Formula  Space group  Case  Theory  Remark  Result
B2PSb  P3m1, no. 156  (11-20) surface, 3.5 Å thick film  DFT (PBE)  -  computed lowest direct bandgap 0.840 eV
Bi2Se2S  Pnma  -  DFT (PBEsol)  doubtful  average high-frequency dielectric constant 18.45; polarization-averaged long-wavelength refractive index 4.295